Calculated properties

Crystal & System & Method & Remark & Result \\
\hline
a-SiO$_2$ (4.1 OH/nm²) & (2,4-dimethylpentadienyl)(ethylcyclopentadienyl)ruthenium adsorbed on a full inhibitor layer of (dimethylamino)trimethylsilane (bound by SiMe3(NMe2) + H* → SiC3H9* + C2H7N; 2.8 per nm²), less one molecule per cell,, 1.45 nm² cell & transition-state theory on rev-vdW-DF2//r²SCAN+rVV10 & not checked against measurements; one patch of a glass that a learned potential made; the slab has a lower form; with estimated vibrations & log10 of the rate coefficient for molecular desorption in s⁻¹ at 150 °C 11.8 \\
a-HfO$_2$ (6.7 OH/nm²) & tricarbonyl(trimethylenemethane)ruthenium adsorbed on a full inhibitor layer of aniline (bound by aniline + OH* → C6H6N* + H2O; 4.2 per nm²), 1.19 nm² cell & transition-state theory on ωB97M-V//r²SCAN+rVV10 & not checked against measurements; one patch of a glass that a learned potential made; with estimated vibrations & log10 of the rate coefficient for molecular desorption in s⁻¹ at 150 °C 12.6 \\
clean (110) surface of tungsten & bis(ethylcyclopentadienyl)ruthenium adsorbed on a full inhibitor layer of acetic acid (bound by AcOH → C2H3O2* + ½ H2; 7.4 per nm²), 1.48 nm² cell & transition-state theory on optB88-vdW//r²SCAN+rVV10 & not checked against measurements; with estimated vibrations & log10 of the rate coefficient for molecular desorption in s⁻¹ at 150 °C 10.8; log10 of the rate coefficient for molecular desorption in s⁻¹ at 250 °C 12.3 \\
bare Cu(111) & full inhibitor layer of 1,3-diisopropylimidazol-2-ylidene (bound by IiPr → IiPr*), 1.48 nm² cell, 1.3 molecules per nm² & transition-state theory on r²SCAN+rVV10 & this method missed its lab check on layers' densities and losses & log10 of the rate coefficient for molecular desorption in s⁻¹ at 150 °C -6.7; log10 of the rate coefficient for molecular desorption in s⁻¹ at 250 °C -2.0; log10 of the rate coefficient for molecular desorption in s⁻¹ at 350 °C 1.2; log10 of the rate coefficient for molecular desorption in s⁻¹ at 450 °C 3.5 \\